First-principles data

compound & space group & case & functional & remark & result \\
\hline
2H-MoTe$_{2}$ & P6$_{3}$/mmc & - & GLLB-SC & doubtful & hole mass (harmonic mean over directions) 0.713 m_e \\
Ga$_{8}$TeSe$_{3}$S$_{4}$ & - & freestanding sheet & GLLB-SC & - & hole mass (harmonic mean over directions) 0.279 m_e \\
GaAsP2 & Cm & - & optB88-vdW & - & hole mass (harmonic mean over directions) 0.286 m_e \\
monoclinic TiGeN$_{2}$O & Cc & - & DFT-PBE & - & hole mass (harmonic mean over directions) 1.936 m_e \\
monoclinic In$_{4}$Te$_{2}$SeS & Pm & - & PBE+D3(BJ) & - & hole mass (harmonic mean over directions) 0.130 m_e \\
triclinic Si$_{9}$Ge$_{3}$N$_{16}$ & P1 & - & DFT-PBE & - & hole mass (harmonic mean over directions) 1.469 m_e \\
orthorhombic Cs$_{3}$Rb$_{2}$Ca$_{2}$As$_{3}$ & Imm2 & - & RPBE & - & hole mass (harmonic mean over directions) 0.684 m_e \\
rhombohedral In$_{4}$Al$_{3}$GaO$_{12}$ & R3 & - & DFT-PBE & doubtful & hole mass (harmonic mean over directions) 3.155 m_e \\
monoclinic Cs$_{4}$SnGeICl$_{11}$ & Cm & - & r2SCAN+D3(BJ)-ATM & - & hole mass (harmonic mean over directions) 1.287 m_e; energy of mixing from Cs4SnGeCl12 and Cs4SnGeI12 in the R-3m structure 10.11 meV/atom \\
triclinic SbI$_{3}$Cl$_{5}$F$_{3}$ & P1 & - & PBE+D3(BJ) & doubtful & hole mass (harmonic mean over directions) 5.232 m_e \\
InTe & R3m & sheet, 3 layers & PBEsol+D3(BJ) & - & hole mass (harmonic mean over directions) 0.866 m_e \\
monoclinic InGa$_{2}$Al$_{2}$Sb$_{2}$As$_{3}$ & Cm & - & AM05 & doubtful: the gap is so narrow that the bands may be inverted & hole mass (harmonic mean over directions) 0.053 m_e \\
orthorhombic SnSiO$_{4}$ & C222$_{1}$ & - & DFT-r2SCAN & doubtful & hole mass (harmonic mean over directions) 3.926 m_e \\
SnGeSc2Te5 & Cm, No. 8 & - & DFT-PBE & - & hole mass (harmonic mean over directions) 0.213 m_e; highest zone-centre vibration of the computed cell 208.8 cm⁻¹ \\
CdMg3S3Se & R3m & - & DFT-r2SCAN & - & hole mass (harmonic mean over directions) 0.632 m_e \\
rhombohedral MgZn$_{4}$S$_{4}$Se & R3m & - & PBEsol+D3 & - & hole mass (harmonic mean over directions) 0.574 m_e \\